Simulation summary

| compound | symmetry | system | functional | remark | result |
|---|---|---|---|---|---|
| diamond-cubic Ge | Fd-3m | K_i center, in the lowest-lying minimum on its diffusion path | r2SCAN | this method missed its lab check | relaxation volume in charge state +1 with the Fermi level at the valence band maximum 32.6 Å^3; Ω_rel for q = +1 with EF at the conduction-band minimum 40.1 Å^3 |
| freestanding Hf0.5Zr0.5O2 membrane with (111) faces and 5 cation layers, derived from the monoclinic P21/c polymorph | - | Hf and Zr alternating from plane to plane, clean and uncapped | r2SCAN+rVV10 | not checked against measurements | surface energy (mean of both faces) 1.64 J/m2; ΔE_tot w.r.t. the bulk P21/c phase 502.5 meV per cation; abs. face-to-face vacuum-level offset 0.01 eV |
| a-In–Ga–Zn–O with cation ratio In:Ga:Zn = 5:1:3 | - | Zn atom (bonded to 4 O; 3.81 Å from the defect) at an O vacancy holding one H (charge +1; as H on metal; the missing O was bonded to 3 In and 1 Ga; nearest metals Ga at 1.8 Å, In at 2.2 Å, In at 2.3 Å, In at 2.3 Å and In at 3.4 Å) | LAK on r2SCAN geometries | such values missed their lab check; a learned potential made the glass; the sign means little, as η is near 1 | nuclear quadrupole coupling constant C_Q of ⁶⁷Zn 13.0 MHz |
| (50-51) twin boundary in MoP with the WC structure | - | - | r2SCAN | not checked against measurements; a lower structure may exist; may depend on the cell's size | W_sep 3.15 J/m2 |